First-principles data

ordered Hf0.2Ti0.8Se2 (space group P-3m1) was studied in r2SCAN+rVV10, where its theoretical density equals 5.66 g/cm^3, its energy above the lowest-energy combination of other phases equals 12 meV per atom, its cohesive energy Ec equals 4.90 eV/atom and its N(EF) equals 0.12 per eV per atom.
Within r2SCAN+rVV10, Tl2SiSe3 (space group P-1) is found to have a theoretical density of 6.51 g/cm^3, an energy above the lowest-energy combination of other phases of -7 meV per atom and a cohesive energy Ec of 3.48 eV/atom. In experiments on it, the density is 6.49 g/cm³ (triclinic, X-ray density).